amorphous Al69Si31 oxynitride with 32% N / r2SCAN+rVV10 (remark: a learned potential made the glass; this method failed its lab check; its conductivities tend to be low) / harmonic (Allen-Feldman) thermal conductivity at 600 K 1.69 W/mK
amorphous (La2O3)0.156(TeO2)0.844 / r2SCAN+rVV10 (remark: a learned potential made the glass; this method failed its lab check; its conductivities tend to be low) / harmonic (Allen-Feldman) thermal conductivity at 100 K 0.296 W/mK / harmonic (Allen-Feldman) thermal conductivity at 150 K 0.370 W/mK / harmonic (Allen-Feldman) thermal conductivity at 200 K 0.419 W/mK / harmonic (Allen-Feldman) thermal conductivity at 250 K 0.454 W/mK / harmonic (Allen-Feldman) thermal conductivity at 400 K 0.510 W/mK / harmonic (Allen-Feldman) thermal conductivity at 500 K 0.527 W/mK
amorphous Ca40Si38Al22 oxide / r2SCAN+rVV10 (remark: a learned potential made the glass; this method failed its lab check; its conductivities tend to be low) / harmonic (Allen-Feldman) thermal conductivity at 600 K 1.00 W/mK
amorphous (In2O3)0.329(ZnO)0.378(WO3)0.224(Ga2O3)0.07 / r2SCAN+rVV10 (remark: a learned potential made the glass; this method failed its lab check; its conductivities tend to be low) / harmonic (Allen-Feldman) thermal conductivity at 600 K 0.793 W/mK
amorphous (Ta2O5)0.6(TiO2)0.224(HfO2)0.176 / r2SCAN+rVV10 (remark: a learned potential made the glass; this method failed its lab check; its conductivities tend to be low) / harmonic (Allen-Feldman) thermal conductivity at 600 K 0.870 W/mK
amorphous Si44Se56 / r2SCAN+rVV10 (remark: a learned potential made the glass; this method failed its lab check; its conductivities tend to be low) / harmonic (Allen-Feldman) thermal conductivity at 100 K 0.145 W/mK / harmonic (Allen-Feldman) thermal conductivity at 150 K 0.163 W/mK / harmonic (Allen-Feldman) thermal conductivity at 200 K 0.173 W/mK / harmonic (Allen-Feldman) thermal conductivity at 250 K 0.180 W/mK / harmonic (Allen-Feldman) thermal conductivity at 400 K 0.189 W/mK / harmonic (Allen-Feldman) thermal conductivity at 500 K 0.191 W/mK
amorphous Ge25Te75 (at.%) / r2SCAN+rVV10 (remark: a learned potential made the glass; this method failed its lab check; its conductivities tend to be low) / harmonic (Allen-Feldman) thermal conductivity at 600 K 0.128 W/mK
amorphous (Bi2O3)0.282(TeO2)0.718 / r2SCAN+rVV10 (remark: a learned potential made the glass; this method failed its lab check; its conductivities tend to be low) / harmonic (Allen-Feldman) thermal conductivity at 600 K 0.527 W/mK
amorphous Ge34Sb19Te47 / r2SCAN+rVV10 (remark: a learned potential made the glass; this method failed its lab check; its conductivities tend to be low) / harmonic (Allen-Feldman) thermal conductivity at 600 K 0.160 W/mK
amorphous Ge49Te28Se23 / r2SCAN+rVV10 (remark: a learned potential made the glass; this method failed its lab check; its conductivities tend to be low) / harmonic (Allen-Feldman) thermal conductivity at 600 K 0.185 W/mK
amorphous (ZnO)0.851(Ga2O3)0.149 / r2SCAN+rVV10 (remark: a learned potential made the glass; this method failed its lab check; its conductivities tend to be low) / harmonic (Allen-Feldman) thermal conductivity at 100 K 0.479 W/mK / harmonic (Allen-Feldman) thermal conductivity at 150 K 0.606 W/mK / harmonic (Allen-Feldman) thermal conductivity at 200 K 0.688 W/mK / harmonic (Allen-Feldman) thermal conductivity at 250 K 0.743 W/mK / harmonic (Allen-Feldman) thermal conductivity at 400 K 0.827 W/mK / harmonic (Allen-Feldman) thermal conductivity at 500 K 0.851 W/mK
amorphous Si70H30 (mass density 1.919 g cm⁻³) / r2SCAN+rVV10 (remark: a learned potential made the glass; this method failed its lab check; its conductivities tend to be low) / harmonic (Allen-Feldman) thermal conductivity at 600 K 0.524 W/mK